{"formula": "pristine (001) facet of C54-type TiSi2", "case": "surface Ti atom (bonded to 8 Si, and to 2 F and W of the adsorbate; 0.2 Å above the adsorbate-free surface's top heavy atom) beside intact adsorbed WF6, adsorption density 0.64 nm⁻²", "xc": "r2SCAN ΔSCF on r2SCAN+rVV10 geometries", "remark": "its lab check passed, but had no case like this; the thin slab distorts; the surface is metastable, as it has a lower form; its calibration, in a metal, may not carry over; at best metastable, as a reacted form is lower", "Ti 2p3/2 binding energy (referenced to the Fermi level, calibrated to one measured line) [eV]": 454.39}